DFT results

H interstitial near the amorphous HfO₂/amorphous InGa₃Zn₂O₈ interface, 1.1 Å into the amorphous InGa3Zn2O8 from interface 1, bonded to 1 O at charge +1, bonded to 2 Zn at charge -1 | r2SCAN (remark: one site in one model; one charge is only metastable; the same calculation in HSE06 missed its lab check) | Et − Ev (+1/-1), a-InGa₃Zn₂O₈ 2.87 eV
SiTa₂ (I4/mcm), Ta interstitial, having pushed one Si off its site | r2SCAN | relaxation volume V_rel calculated with a supercell of 192 lattice sites 27.9 Å3 | d_min(defect–Si) 2.49 Å | Bader charge on the Ta point-defect atom -0.19 e